Simulation summary

PBEsol run on InTlBr2Cl (space group P1) finished: formation enthalpy = -0.93 eV/atom
vdW-DF-cx run on Ag2InAu2Sb (space group P-4m2) (remark: doubtful: it includes the strain energy of another functional's geometry) finished: formation enthalpy = 0.01 eV/atom
RPA@r²SCAN run on GaHgRhIr (space group F-43m) finished: formation enthalpy = -0.09 eV/atom
r2SCAN run on In2Au2Sb (space group P-3m1) finished: formation enthalpy = -0.13 eV/atom
r2SCAN run on CrTiSi3C5 (space group P3m1) finished: formation enthalpy = -0.11 eV/atom
LAK run on Y6In2O (space group Fm-3m) (remark: doubtful: it includes the strain energy of another functional's geometry) finished: formation enthalpy = -0.96 eV/atom
r2SCAN run on VTaCN (space group P63mc) finished: formation enthalpy = -0.93 eV/atom
SevenNet-0 (machine-learned potential) run on SnTiLi4O6 (space group C2/m) finished: formation enthalpy = -2.26 eV/atom
BEEF-vdW run on Al5N2P3 (space group Imm2) finished: formation enthalpy = -0.75 eV/atom
PBEsol run on Ge3S2Te (space group P-3m1) finished: formation enthalpy = -0.19 eV/atom
r2SCAN run on Sc5LuN6 (space group P-3m1) finished: formation enthalpy = -2.17 eV/atom
SevenNet-l3i5 (machine-learned potential) run on Mg2CdSeTe2 (space group C222) finished: formation enthalpy = -0.73 eV/atom
TM run on YScO2 (space group R-3m) finished: formation enthalpy = -2.88 eV/atom
HSE06 run on FeNaO3 (space group R-3) finished: formation enthalpy = -1.21 eV/atom
GAM run on BiLuO3 (space group R3c) (remark: doubtful: it includes the strain energy of another functional's geometry) finished: formation enthalpy = -2.07 eV/atom
PBEsol run on InAg2Ni (space group I4/mmm) finished: formation enthalpy = 0.03 eV/atom